Simulation summary

## hydroxylated monoclinic HfO2(001), with 7.6 bridging OH per nm², after adding 7.6 HF per nm², one impact of a neutral 50 eV Ar atom, incident along the normal, aimed at a point 0.1 Å from the highest Hf atom, on a line that passes 0.70 Å from F at the top and 1.99 Å from H at the top, slab at 0 K, depths below the host's highest atom, negative above it
r2SCAN molecular dynamics results
remark: one trajectory, not a mean
distance from the projectile to the nearest atom at 0.8 fs: 3.23 Å
distance from the projectile to the nearest atom at 5 fs: 2.60 Å
distance from the projectile to the nearest atom at 9.2 fs: 2.00 Å
distance from the projectile to the nearest atom at 13.4 fs: 1.52 Å
distance from the projectile to the nearest atom at 16.1 fs: 1.42 Å
distance from the projectile to the nearest atom at 19.1 fs: 1.57 Å